Calculated properties

| compound | symmetry | system | theory | remark | ω$_{max}$(Γ) [1/cm] |
|---|---|---|---|---|---|
| K2FeGeTe4 | I-42m | -1% uniaxial strain along [001] | SevenNet-l3i5+D3(BJ) (machine-learned potential) | without LO-TO splitting | 200 |
| FeNaO$_3$ | #167 | on the lattice of NaRuO3 | DFT (r2SCAN) | doubtful: the cells may differ in a second way, such as a distortion that only some of them made, so their differences needn't come from the stated change; without LO-TO splitting | 439 |
| downeyite (selenium dioxide) | - | -3% biaxial strain in the (001) plane, other dimensions held | r2SCAN+D3(BJ) | without LO-TO splitting | 945 |
| As$_2$BiGd$_3$ | #164 | - | DFT-PBEsol | without LO-TO splitting | 180 |
| Br$_5$Cs$_2$MoO | #107 | - | CHGNet 0.3.0 (machine-learned potential) | without LO-TO splitting | 802 |
| CdHg$_4$Mg$_2$S$_7$ | #160 | +1% biaxial strain in the (0001) plane | DFT (r2SCAN) | without LO-TO splitting | 376 |
| YGaAl2N4 | Pmm2 | +1.2% uniaxial strain along [010] | r2SCAN+D3(BJ)-ATM | without LO-TO splitting | 729 |
| IrRu$_2$V$_3$ | #12 | - | PET-OMat-S (machine-learned potential) | without LO-TO splitting | 236 |